First-principles data

crystal	space group	case	functional	remark	result
Sr3In3Ge2NbO14	P321	-	MACE-MPA-0 (machine-learned potential)	without LO-TO splitting	highest Γ-point phonon frequency 718 cm⁻¹
monoclinic CuP<sub>2</sub>MoSe<sub>6</sub>	C2/c, #15	-	r²SCAN+rVV10	-	m<sub>e</sub>* 1.19 m_0
monoclinic Cu<sub>2</sub>SiSe<sub>3</sub>	P2<sub>1</sub>/c, #14	-	r2SCAN meta-GGA	-	m<sub>h</sub>* (harmonic average over directions) 1.156 m_0
orthorhombic YZr<sub>7</sub>	Immm, #71	-	DFT (PBEsol)	-	enthalpy of formation 0.02 eV/atom
orthorhombic AuCdGa<sub>2</sub>	Cmcm, #63	-	HSE06 hybrid DFT	-	enthalpy of formation -0.13 eV/atom
monoclinic Co<sub>2</sub>PtPd<sub>8</sub>	C2/m, #12	-	r2SCAN meta-GGA	-	magnetic moment 0.64 Bohr magnetons per atom
monoclinic InGa<sub>3</sub>Se<sub>4</sub>Te<sub>2</sub>	Cm, #8	-	HSE06 hybrid DFT	-	calculated energy gap 1.46 eV
cubic Laves phase UAl<sub>2</sub>	-	[001] axis strained uniaxially by +3%	r2SCAN meta-GGA	-	average volume per atom 19.4 A^3/atom
rhombohedral La<sub>2</sub>GeCl<sub>2</sub>	R-3m, #166	-	revM06	-	calculated E<sub>g</sub> (direct) 2.163 eV
monoclinic RhSeSO<sub>8</sub>	Cm, #8	under 4 GPa	rev-vdW-DF2	-	maximum local spin moment 0.525 Bohr magnetons
trigonal Mn<sub>2</sub>Ga<sub>2</sub>Si	P-3m1, #164	-	WC	-	electronic DOS in a window of about ±0.2 eV centered on the Fermi energy 0.597 states/eV per atom; degree of spin polarisation around E<sub>F</sub> 31.57 %; maximum local spin moment 1.809 Bohr magnetons
HfSn2GeO8	Cmmm	-	MACE-MPA-0 (machine-learned potential)	-	enthalpy of formation -2.24 eV/atom